TMCS on bare Ru(10-10), 1.09 intact molecules per nm² by r²SCAN+rVV10 (remark: at best metastable, as a reacted form is lower in r2SCAN+rVV10) => net Bader charge of the adsorbate 0.01 e, adsorbate-induced work function change -1.39 eV